First-principles data

* beta-KBiS2, (11-20) surface plane, slab thickness = 10.2 Å: HSE06@PBE electron affinity χ 2.95 eV